Q: What does r²SCAN give for CsRb2Ta3O6(BO3)2 (#38)?
A: The volume is 13.5 Å³ per atom.

Task: estimate the r2SCAN+U result for CaLaTiWO6 (#7).
Answer: shear modulus 79 GPa and Young's modulus 208 GPa

Q: What does G₀W₀@r2SCAN, with spin-orbit coupling where it matters, averaged at 300 K, over all directions give for ThZr3O8 (#111)?
A: The mean hole mass by G0W0 is 1.83 mₑ.

Task: estimate the r2SCAN with the coupling to phonons result for Ca6AgIn2 (#136).
Answer: Sommerfeld coefficient γ in r2SCAN, with any correction for spin-orbit coupling 6.95 mJ/(mol K²)